Relaxed structures from a DFT study of interstitial H near the interface of amorphous Al2O3 on ZnO(11-20)

They can include metastable forms and reference structures, such as a clean host or a free molecule. Learned potentials proposed many of the starting structures, and made any amorphous part.

A periodic cell (Al100HO278Zn128, net moment 1 μB), relaxed in HSE06:
507
Lattice="11.2082 10.4233 0 -11.2082 10.4233 0 0 0 24.4161" pbc="T T T"
Zn -3.696 13.173 0.235
Zn 7.498 13.215 0.222
Zn 3.86 5.205 0.55
O -7.267 7.205 0.494
O 3.954 7.209 0.473
Zn 9.581 10.225 0.547
O -1.412 1.745 0.552
O -3.643 10.087 0.562
O 7.575 10.073 0.555
Zn -1.643 10.251 0.569
O -1.501 12.206 0.558
Zn 3.836 15.626 0.596
Zn 1.866 2.686 0.732
O -3.627 4.686 0.704
O 1.878 4.682 0.664
Zn 1.992 7.942 0.717
O -3.639 15.066 0.712
O 1.874 15.07 0.723
Zn 1.981 18.364 0.734
O -1.71 7.338 0.814
Zn 7.639 7.936 0.755
Zn -3.566 7.959 0.775
O -9.201 9.843 0.791
O 2.014 9.845 0.799
O 3.795 12.545 0.839
O -7.422 12.568 0.801
Zn 1.874 13.079 0.773
O -1.72 17.734 0.783
Zn -1.854 5.305 0.926
Zn 3.757 10.531 0.923
Zn -7.467 10.554 0.914
Zn -1.869 15.693 0.879
Zn -0.836 2.543 2.244
O 4.732 4.684 2.243
Zn -6.376 7.842 2.242
Zn 4.836 7.836 2.232
O -4.488 12.528 2.192
O 6.738 12.538 2.179
Zn -0.852 12.97 2.246
O 1.074 2.005 2.34
Zn -4.558 5.245 2.26
O -4.513 7.247 2.332
O 6.697 7.239 2.319
O -6.337 9.834 2.317
O -0.819 9.809 2.333
O 4.886 9.829 2.329
O 10.389 9.79 2.321
Zn -10.17 10.431 2.33
Zn 1.046 10.42 2.346
Zn -4.474 10.572 2.284
Zn 6.748 10.575 2.273
O -0.796 14.972 2.346
O 4.741 15.104 2.274
Zn -4.559 15.657 2.255
O -0.783 4.547 2.358
Zn 1.06 5.257 2.402
O 1.135 7.213 2.397
Zn -0.721 7.853 2.424
O 1.053 12.415 2.367
Zn -6.33 13.135 2.368
Zn 4.892 13.133 2.392
Zn 1.045 15.673 2.438
O 1.127 17.627 2.408
Zn -0.732 18.254 2.396
O -1.718 1.973 3.911
O -3.614 4.611 3.922
Zn 3.881 5.242 3.928
O -7.286 7.221 3.901
O 3.925 7.223 3.89
Zn 7.626 7.818 3.949
O -3.592 9.806 3.889
O 7.616 9.81 3.886
Zn 9.49 10.412 3.947
O -7.296 12.409 3.927
O -1.727 12.4 3.917
O 3.918 12.404 3.945
Zn -3.592 13.056 3.854
Zn 7.627 13.057 3.855
O -3.619 15.033 3.919
Zn 2.032 2.59 3.958
O 2.024 4.577 3.965
Zn -1.733 5.179 3.988
O -1.707 7.166 3.992
Zn -3.579 7.818 3.963
Zn 2.051 7.84 4.01
O -9.18 9.82 3.97
O 2.036 9.815 3.983
Zn -7.3 10.418 3.951
Zn -1.722 10.419 3.962
Zn 3.916 10.413 3.961
Zn 2.034 13.004 3.972
O 2.028 14.989 3.987
Zn -1.739 15.6 3.978
Zn 3.881 15.663 3.952
O -1.712 17.587 3.978
Zn 2.049 18.268 4.007
Zn -0.777 2.557 5.544
O 4.816 4.57 5.541
Zn -4.494 10.394 5.54
Zn 6.717 10.395 5.539
O -4.496 12.379 5.509
O 6.723 12.382 5.513
Zn -0.774 12.978 5.54
O 1.099 1.949 5.578
O -0.775 4.54 5.589
Zn -4.51 5.184 5.561
Zn 1.094 5.172 5.603
O -4.494 7.166 5.596
O 1.117 7.157 5.622
O 6.712 7.171 5.583
Zn -6.364 7.785 5.561
Zn -0.764 7.77 5.611
Zn 4.841 7.788 5.553
O -6.367 9.765 5.555
O -0.776 9.754 5.578
O 4.845 9.769 5.571
O 10.427 9.755 5.572
Zn -10.12 10.389 5.592
Zn 1.096 10.38 5.61
O 1.102 12.365 5.591
Zn -6.365 13.006 5.557
Zn 4.851 13.003 5.574
O -0.77 14.961 5.578
O 4.82 14.989 5.563
Zn -4.514 15.611 5.553
Zn 1.099 15.589 5.622
O 1.114 17.573 5.613
Zn -0.765 18.192 5.593
O -3.559 9.722 7.149
Zn -3.555 12.95 7.141
O -3.563 14.935 7.149
O -1.684 1.898 7.179
Zn 2.036 2.542 7.207
O -3.571 4.513 7.167
O 2.029 4.525 7.216
Zn -1.695 5.123 7.232
Zn 3.899 5.15 7.188
O -7.283 7.126 7.196
O -1.681 7.108 7.236
O 3.923 7.133 7.185
Zn -3.554 7.743 7.229
Zn 7.653 7.746 7.214
O -9.18 9.726 7.2
O 2.037 9.726 7.221
O 7.645 9.727 7.155
Zn -1.686 10.33 7.236
Zn 9.517 10.336 7.228
Zn -7.309 10.358 7.174
Zn 3.908 10.354 7.198
O -7.299 12.343 7.165
O -1.685 12.316 7.171
O 3.926 12.341 7.189
Zn 2.049 12.951 7.211
Zn 7.654 12.951 7.154
O 2.042 14.934 7.232
Zn -1.687 15.543 7.222
Zn 3.909 15.566 7.214
O -1.685 17.528 7.218
Zn 2.048 18.168 7.241
Zn 2.044 7.743 7.265
O 1.131 1.883 8.841
Zn -0.748 2.479 8.808
O -0.761 4.463 8.847
Zn -4.494 5.113 8.791
Zn -6.335 7.717 8.825
Zn 4.866 7.723 8.813
O -6.365 9.694 8.771
O 4.849 9.704 8.806
Zn -10.114 10.322 8.833
Zn -4.487 10.305 8.784
Zn 6.727 10.311 8.796
O -4.478 12.29 8.769
O 1.145 12.288 8.846
O 6.744 12.298 8.795
Zn -6.341 12.935 8.78
Zn -0.735 12.885 8.788
Zn 4.878 12.932 8.806
O -6.367 14.918 8.802
O -0.736 14.87 8.828
O 4.837 14.918 8.844
Zn -4.494 15.536 8.768
Zn -0.738 18.111 8.832
Zn 1.112 5.099 8.869
O -4.46 7.093 8.882
O 1.148 7.087 8.916
O 6.742 7.094 8.862
Zn -0.734 7.686 8.857
O -0.755 9.666 8.858
Zn 1.116 10.293 8.873
Zn 1.133 15.503 8.888
O 1.139 17.49 8.876
O -0.768 20.091 8.854
O -3.534 14.846 10.325
O -1.663 1.775 10.419
O -3.563 4.44 10.372
Zn 3.914 5.069 10.443
O 3.999 7.052 10.447
O -9.184 9.643 10.412
O -3.543 9.637 10.362
O 7.668 9.634 10.377
Zn -7.329 10.297 10.374
Zn 3.91 10.289 10.436
O -1.66 12.184 10.391
O -7.247 12.284 10.394
O 3.991 12.29 10.438
Zn -3.515 12.865 10.37
Zn 2.113 12.887 10.442
Zn 7.691 12.881 10.409
O -1.663 17.408 10.45
Zn 2.091 2.491 10.46
O 2.038 4.476 10.479
Zn -1.675 5 10.514
O -1.65 7.001 10.486
O -7.216 7.051 10.468
Zn -3.518 7.675 10.521
Zn 7.681 7.667 10.497
O 2.052 9.636 10.463
O 2.053 14.878 10.525
Zn -1.658 15.409 10.481
Zn 3.927 15.494 10.496
Zn 2.121 18.102 10.466
Zn 2.118 7.655 10.559
Zn -1.661 10.184 10.553
Zn 9.549 10.202 10.553
O -6.313 9.635 11.934
Zn -0.661 2.284 12.017
O 4.927 9.63 12.015
Zn -0.663 12.69 11.973
Zn -4.384 15.433 12.007
Zn -0.715 18.004 12.029
O 1.221 1.706 12.091
O -0.703 4.267 12.104
Zn -4.413 5.051 12.056
Zn -6.304 7.64 12.136
Zn -0.663 7.574 12.065
Zn 4.907 7.618 12.119
Zn -4.443 10.201 12.058
Zn 6.801 10.194 12.077
O 1.229 12.134 12.085
O -4.416 12.231 12.07
O 6.784 12.23 12.116
Zn -6.345 12.803 12.079
Zn 4.879 12.858 12.123
O -0.676 14.676 12.079
O -6.258 14.815 12.063
O -0.721 9.539 12.213
Zn -10.052 10.143 12.163
Zn 1.186 10.097 12.225
O 4.896 14.882 12.181
O 1.209 17.47 12.191
O -0.734 19.952 12.214
Zn 1.151 5.025 12.256
O -4.393 7.017 12.317
O 1.25 7.046 12.309
O 6.827 6.975 12.283
Zn 1.164 15.432 12.264
O -3.183 4.129 13.18
O 8.014 9.194 13.186
O -8.59 9.296 13.228
O -3.193 9.261 13.158
O -3.152 14.542 13.162
O 2.501 4.015 13.263
O 3.75 6.597 13.349
O 2.648 9.278 13.308
O -7.567 11.904 13.341
O 3.655 11.923 13.357
O 9.267 11.923 13.43
O -1.915 11.956 13.416
O -1.784 16.915 13.449
O 3.707 17.132 13.443
Al 4.013 4.861 13.537
O -1.822 6.498 13.455
Al -7.103 10.215 13.497
Al -3.47 12.867 13.475
Al 7.75 12.876 13.507
O 2.493 14.497 13.463
Al 2.108 2.321 13.606
Al 4.113 10.226 13.564
Al 2.114 12.737 13.558
Al 2.202 18.072 13.589
Al -1.519 4.687 13.717
Al 7.907 7.508 13.676
Al -3.288 7.587 13.702
Al -1.478 15.115 13.674
Al 4.008 15.393 13.709
Al 2.325 7.619 13.818
Al -1.743 9.953 13.945
Al 9.447 9.91 13.982
O 0.596 2.715 14.44
O 0.123 5.325 14.431
O 0.247 15.786 14.362
O -5.714 10.025 14.467
O 0.704 13.127 14.518
O 5.449 10.072 14.618
O -0.202 10.605 14.599
O 10.985 10.585 14.62
O -4.522 12.504 14.834
Al -0.856 1.851 14.92
Al -0.474 6.936 14.921
O 0.952 7.996 14.937
O -1.596 8.379 14.928
Al -0.801 12.295 14.889
O 6.733 12.56 14.905
O -6.383 14.562 14.903
Al -0.402 17.345 14.943
O 1.074 18.378 14.945
O 4.962 14.682 14.997
O -1.527 18.771 14.993
O -1.734 3.544 15.142
O -1.633 14.015 15.101
O 7.372 7.211 15.336
O -3.877 7.35 15.358
H 3.294 7.742 15.402
Al -4.5 10.78 15.401
Al 1.368 14.673 15.367
Al 1.1 4.158 15.466
O 8.428 10.496 15.515
O -2.741 10.555 15.509
Al 6.7 10.85 15.474
O 2.479 5.319 15.729
Al 0.785 9.657 15.702
Al 0.755 20.037 15.707
O -8.978 10.455 15.818
O 2.216 10.582 15.838
O 2.763 15.925 15.766
O 2.562 2.781 15.909
Al -5.077 13.721 16.025
O 2.677 13.354 16.057
Al 6.302 13.839 16.076
Al 3.676 4.13 16.306
O -4.234 5.015 16.344
O -6.346 7.848 16.32
O -4.318 15.293 16.271
Al -2.446 7.72 16.392
Al 3.85 14.623 16.436
Al -2.435 18.037 16.429
Al -5.081 6.584 16.498
Al 6.179 6.459 16.555
O -1.101 6.561 16.561
O 5.496 8.14 16.564
O -1.022 16.941 16.579
O -1.078 1.681 16.677
Al 3.056 6.771 16.693
O -1.014 12.18 16.665
Al -1.178 13.926 16.819
Al -1.526 3.379 16.94
Al -8.45 11.707 16.865
Al 2.748 11.799 16.917
O 0.417 14.721 16.919
O 0.221 4.146 17.034
Al 3.392 17.259 16.995
Al 9.333 10.514 17.117
O -4.973 10.607 17.079
Al -1.831 10.589 17.103
O 4.532 5.716 17.215
O -0.221 9.666 17.227
O 6.29 10.832 17.18
O -0.24 20.052 17.244
O -3.864 13.176 17.337
O 7.689 13.35 17.347
O -6.424 13.58 17.309
O 5.004 13.58 17.38
O 4.633 16.034 17.5
O 8.537 8.856 17.645
Al -6.272 9.248 17.612
O 1.539 6.844 17.692
O -2.621 8.908 17.651
Al 5.028 9.475 17.673
O 1.683 17.301 17.721
O 3.74 8.102 17.945
O -7.358 10.626 17.876
O 3.871 10.756 17.94
Al -3.69 14.986 17.89
Al 0.141 16.347 17.935
Al -3.649 4.896 18.008
Al -0.034 5.882 17.963
O -3.97 6.769 17.982
O -3.853 17.035 17.952
O -1.954 14.847 18.128
Al -4.204 11.738 18.248
O -1.907 4.66 18.259
Al 7.11 11.953 18.293
O -7.406 8.038 18.406
O -9.266 11.983 18.448
O 1.925 12.027 18.507
O 2.752 4.244 18.624
O -2.572 11.182 18.659
O 8.649 11.183 18.686
Al 4.552 4.362 18.759
O 2.837 14.628 18.809
Al 1.256 3.157 18.943
Al 7.476 8.153 18.873
Al -3.673 8.261 18.908
Al -0.114 9.037 18.879
Al 4.657 14.766 18.882
Al -0.13 19.472 18.905
Al 2.39 7.71 18.98
O -0.668 7.345 19.095
O -5.138 9.225 19.144
Al 1.288 13.603 19.086
O -0.605 17.763 19.086
O 6.044 9.205 19.182
O -4.868 14.731 19.188
Al 2.324 18.113 19.156
O 1.637 9.267 19.297
Al -8.45 10.61 19.254
Al 2.749 10.666 19.295
O 6.456 14.769 19.27
O -0.389 2.495 19.353
O -9.621 9.266 19.369
O -0.359 12.887 19.426
O 0.367 15.245 19.387
O 0.438 4.858 19.477
Al -1.198 4.046 19.833
Al -1.249 14.422 19.753
O -4.968 11.997 19.914
O 6.301 12.074 19.956
Al -1.54 11.74 20.088
Al 9.688 11.754 20.09
O -0.818 9.999 20.189
O 10.376 10.002 20.217
O -2.534 2.858 20.35
O -2.59 13.249 20.308
O 2.319 6.757 20.38
Al 2.317 4.888 20.473
O -3.114 7.816 20.508
O 8.089 7.781 20.476
Al -5.528 10.362 20.459
Al 5.732 10.412 20.469
Al -4.254 13.65 20.473
O 2.264 17.072 20.482
O 4.201 4.711 20.561
Al 7.03 13.706 20.574
Al 2.492 15.251 20.643
Al -1.462 17.413 20.622
O 1.836 3.091 20.718
Al -1.466 7.041 20.665
O -7.325 10.381 20.665
O 3.917 10.418 20.674
O 4.326 15.061 20.7
O 1.828 13.536 20.836
O -1.797 15.694 20.874
O -1.739 5.314 20.959
O -0.155 7.708 21.709
O -0.174 17.993 21.727
O -4.601 9.723 21.826
O 6.643 9.738 21.822
O -4.373 14.855 21.784
O -4.29 4.478 21.884
Al 5.211 5.119 21.946
Al -0.315 9.986 21.939
O -1.07 1.253 21.965
Al 1.635 7.158 22.031
O -9.827 10.692 21.994
O 1.393 10.668 21.976
O -1.076 11.643 21.969
Al -0.319 20.459 21.955
Al 1.686 2.087 22.098
O -5.782 6.886 22.128
O 5.419 6.883 22.08
Al -4.136 7.845 22.109
Al 7.076 7.818 22.078
Al 5.292 15.545 22.081
Al 1.62 17.52 22.117
O 1.814 5.342 22.207
Al 1.654 12.474 22.169
Al -8.095 10.176 22.343
Al 3.138 10.18 22.346
O 1.934 15.713 22.354
O -8.3 8.333 22.517
O 2.937 8.346 22.497
Al -2.611 15.399 22.467
Al -2.546 5.024 22.559
O -7.912 12.066 22.691
O 3.282 12.058 22.741
O -2.747 17.244 22.746
O -2.716 6.888 22.774
O -2.447 13.771 23.097
O -2.4 3.368 23.15
Al -1.097 12.754 23.346
Al -1.053 2.342 23.357
O 0.701 2.901 23.39
Al -6.655 7.973 23.385
Al 4.571 7.966 23.36
O -0.986 9.272 23.432
O 0.67 13.282 23.45
O -6.63 14.65 23.387
O -0.995 19.663 23.392
Al -0.936 7.419 23.53
O 4.635 14.634 23.482
O -0.887 15.765 23.542
Al -0.952 17.788 23.495
O -0.888 5.393 23.574
O -6.709 9.861 23.559
O 4.523 9.86 23.562
Al -4.863 10.213 23.593
Al 6.367 10.205 23.585
O -5.096 12.044 23.627
O 6.125 12.045 23.624
Al -6.656 12.881 23.625
Al 0.875 5.116 23.652
Al 4.556 12.864 23.666
Al 0.869 15.491 23.71
O 0.917 7.025 23.828
O -4.841 8.297 23.786
O 6.382 8.28 23.753
O 0.896 17.412 23.874
